hexagonal MnFe2Ni (No. 187) by r²SCAN -> density of states within about 0.2 eV of the Fermi level 1.077 states/eV per atom, mean Fermi velocity 2.509 10⁵ m/s, spin polarisation near the Fermi level -71.72 %, largest spin moment on one atom 3.541 μB
PdAu8, film, in (110) orientation,, slab thickness ca. 12 Å, Miller indices {100} in the underlying cubic lattice, Li substitution at the outermost Au positions by r²SCAN -> density of states within about 0.2 eV of the Fermi level 0.291 states/eV per atom
tetragonal Mg4RhNi (100) surface (No. 97), 6.2 Å thick by HSE (remark: doubtful) -> density of states within about 0.2 eV of the Fermi level 0.333 states/eV per atom
orthorhombic Mn5FeCo6 (010) surface (No. 65), 17.9 Å thick by r²SCAN -> density of states within about 0.2 eV of the Fermi level 0.705 states/eV per atom, spin polarisation near the Fermi level 50.09 %, largest spin moment on one atom 3.664 μB
rhombohedral Zr2Ti2C3N (11-20) surface (No. 166), 4.7 Å thick by r²SCAN -> density of states within about 0.2 eV of the Fermi level 0.352 states/eV per atom
orthorhombic La3Pd3Ge (No. 44) by r²SCAN+SOC -> density of states within about 0.2 eV of the Fermi level 0.547 states/eV per atom
rhombohedral ZrInSeS (11-20) surface (No. 160), 5.4 Å thick by HSE -> density of states within about 0.2 eV of the Fermi level 0.133 states/eV per atom
orthorhombic FeGaGe (010) surface (No. 70), 8.5 Å thick by r²SCAN -> density of states within about 0.2 eV of the Fermi level 0.477 states/eV per atom, spin polarisation near the Fermi level -28.10 %, largest spin moment on one atom 2.511 μB
tetragonal V2Se (No. 129), freestanding sheet, layer count 2 by r²SCAN+D3(BJ) -> density of states within about 0.2 eV of the Fermi level 0.760 states/eV per atom
monoclinic Zr2Ta3Ge4 (010) surface (No. 14), 10.4 Å thick by r²SCAN+SOC -> density of states within about 0.2 eV of the Fermi level 0.453 states/eV per atom
Ta2SnSe4 (Imm2), (100) surface, 8.5 Å film by r²SCAN+SOC -> density of states within about 0.2 eV of the Fermi level 0.380 states/eV per atom
Fe5Si (P4/mmm) by HSE -> density of states within about 0.2 eV of the Fermi level 0.347 states/eV per atom, spin polarisation near the Fermi level -35.31 %, largest spin moment on one atom 3.034 μB
BaAuGe, film, in (11-20) orientation,, around 9 Å in thickness, indices relative to the ordered structure's axes, outermost Ba exchanged for Sr by TM -> density of states within about 0.2 eV of the Fermi level 0.917 states/eV per atom
monoclinic Ti8AlSb2 (001) surface (No. 12), 12.7 Å thick by GGA-PBEsol -> density of states within about 0.2 eV of the Fermi level 1.258 states/eV per atom
tetragonal Ag4CuZn5 (110) surface (No. 123), 8.3 Å thick by vdW-DF-C09 (remark: doubtful) -> density of states within about 0.2 eV of the Fermi level 0.212 states/eV per atom
cubic HfPdAgAl (No. 216) by rev-vdW-DF2 -> density of states within about 0.2 eV of the Fermi level 0.397 states/eV per atom, mean Fermi velocity 5.180 10⁵ m/s
hexagonal Hf4C2AsSe (No. 187) by rev-vdW-DF2 -> density of states within about 0.2 eV of the Fermi level 0.328 states/eV per atom
Ni5SnAs2 (Immm), (001) surface, 16.7 Å film by GGA-PBEsol -> density of states within about 0.2 eV of the Fermi level 0.643 states/eV per atom
monoclinic Sr5AgO6 (010) surface (No. 12), 10.5 Å thick by GGA-PBEsol -> density of states within about 0.2 eV of the Fermi level 0.394 states/eV per atom
orthorhombic ZrIrP (100) surface (No. 62), 6.5 Å thick by GGA-PBEsol -> density of states within about 0.2 eV of the Fermi level 0.483 states/eV per atom
Hf2NiGeSi, film, in (010) orientation,, roughly 8 angstroms thick, using the ordered phase's crystallographic axes by r²SCAN -> density of states within about 0.2 eV of the Fermi level 0.702 states/eV per atom
LaTa2Fe3 (P4/mmm) by GGA-PBEsol -> density of states within about 0.2 eV of the Fermi level 0.805 states/eV per atom
monoclinic CoNi2Se4 (001) surface (No. 12), 10.6 Å thick by HSEsol -> density of states within about 0.2 eV of the Fermi level 0.472 states/eV per atom
YRu2CP (Cmcm) by HSE -> density of states within about 0.2 eV of the Fermi level 0.251 states/eV per atom
tetragonal Sc2HfIn (110) surface (No. 123), 4.6 Å thick by LDA -> density of states within about 0.2 eV of the Fermi level 1.050 states/eV per atom
monoclinic NbMo5 (010) surface (No. 12), 8.9 Å thick by WC (remark: doubtful) -> density of states within about 0.2 eV of the Fermi level 0.791 states/eV per atom
rhombohedral LaFe (11-20) surface (No. 166), 7.9 Å thick by HSE -> density of states within about 0.2 eV of the Fermi level 0.677 states/eV per atom, spin polarisation near the Fermi level -35.89 %
tetragonal Ta2VSi2 (No. 127) by HSE -> density of states within about 0.2 eV of the Fermi level 0.393 states/eV per atom
trigonal Mo2PtC (No. 164) by HSE -> density of states within about 0.2 eV of the Fermi level 0.550 states/eV per atom, mean Fermi velocity 5.235 10⁵ m/s
tetragonal Ti5NbCo4 (110) surface (No. 123), 8.3 Å thick by r²SCAN (remark: doubtful) -> density of states within about 0.2 eV of the Fermi level 0.653 states/eV per atom, spin polarisation near the Fermi level 19.88 %, largest spin moment on one atom 1.360 μB
SrZn2Sn2 (P21/m), (100) surface, 18.7 Å film by HSE -> density of states within about 0.2 eV of the Fermi level 0.184 states/eV per atom
MgSc4C2S (P-6m2), (11-20) surface, 6.7 Å film by r²SCAN+D3(BJ) -> density of states within about 0.2 eV of the Fermi level 0.403 states/eV per atom